First-principles data

| compound | case | functional | remark | Fermi-level-independent charge state within the band gap of Ge [e] |
|---|---|---|---|---|
| an O vacancy near the interface of GeO2 on Ge(001) | 1.5 Å into the amorphous GeO2 from interface 1, at a site bonded to 2 Ge | HSE06 hybrid DFT | one site in one model; shallow levels aren't counted | 0.00 |